First-principles data

crystal  space group  system  functional  remark  result
intermetallic CoNi₂Cu₂  R3m  (0001) plane strained biaxially by -1.5%  DFT-PBEsol  -  ε_zz (z normal to the (0001) plane) 0.953 %
ZrTa₃Si₂ (zirconium tantalum silicide)  Pmc2₁  -  DFT-PBE  -  average DOS within approximately ±0.4 eV of the Fermi level 0.589 states/eV per atom
GaIn₂SbAs₂  P3m1  -  DFT-PBEsol  -  volume per atom 28.5 A^3/atom
ordered PbS₀.₃₇₅Se₀.₆₂₅  Pm  (001) plane strained biaxially by +0.8%  mBJ  doubtful  direction-averaged hole mass m_h (harmonic mean) 0.190 mₑ